DFT results

At the PET-MAD-S 1.6+D3(BJ) (machine-learned potential) level, La$_2$Y$_2$TeSe$_3$At$_4$ in Cm shows a Hill shear modulus of 5.30 GPa, a Young's modulus (Voigt–Reuss–Hill average) of 14.64 GPa, a maximum zone-centre phonon frequency ω$_{max}$ of the modelled cell of 193.3 cm⁻¹ and a ν$_{VRH}$ of 0.380.

At the PET-OMat-S (machine-learned potential) level, Zr$_3$Ti$_5$N$_4$ in Imm2 shows a Hill shear modulus of 71.25 GPa, a Young's modulus (Voigt–Reuss–Hill average) of 189.1 GPa, a maximum zone-centre phonon frequency ω$_{max}$ of the modelled cell of 584.7 cm⁻¹, an enthalpy of mixing ΔH$_{mix}$ from the P42/mnm end members Zr$_2$N and Ti$_2$N of 39.04 meV per atom, a ν$_{VRH}$ of 0.327 and a polycrystalline longitudinal sound velocity of 6.990 km/s.